Calculated properties

one-shot HSE06 on r²SCAN+rVV10 orbitals and geometries predicts that an isolated slab with 8 metal-atom layers built from bulk P21/c ZrO$_{2}$ in the (110) orientation (2×1 cell, bare) (remark: not checked against measurements) has a surface energy (mean of both faces) of 1.37 J/m2 and an energy relative to the bulk monoclinic (P21/c) phase of 412.4 meV per cation.

LDA on r²SCAN+rVV10 geometries gives a freestanding HfO$_{2}$ membrane with (111) faces and 5 cation layers, derived from the polar oIII polymorph (Pca2_1) (polar axis c, at +3% biaxial strain, with 1 × (OH⁻ added on the positive face and H⁺ added on the negative face) per 48 Å² cell) (remark: not checked against measurements) a surface energy (mean of both faces, relative to the equally strained crystal and free H2O at 0 K) of 1.28 J/m2, an energy relative to the bulk monoclinic (P21/c) phase without strain and free H2O at 0 K of 529.2 meV per cation, an energy of the equally strained crystal that it was cut from relative to the bulk monoclinic (P21/c) phase without strain of 147.5 meV per cation and an energy change from the bare film (per pair of charges put on the faces, taking up H2O, negative if favorable) of -2.095 eV.

r²SCAN+rVV10 predicts that a free-standing (110) film of 8 cation layers cut from tetragonal (P42/nmc) Hf0.5Zr0.5O2 (indexed on a 3.6 × 3.6 × 5.2 Å cell, Hf and Zr in alternate planes, in-plane lattice relaxed, with areas as cut, bare) (remark: not checked against measurements) has a surface energy (mean of both faces) of 1.99 J/m2, an energy relative to the bulk monoclinic (P21/c) phase of 502.7 meV per cation, an energy of the crystal that it was cut from relative to the bulk monoclinic (P21/c) phase of 94.9 meV per cation and a magnitude of the difference between its faces' vacuum levels of 0.01 eV.